[ωB97X-D3(BJ)] gaseous GeCl3Br⁺, doublet, cation of: bromotrichlorogermane: largest Cl–Ge–Cl bond angle = 118 deg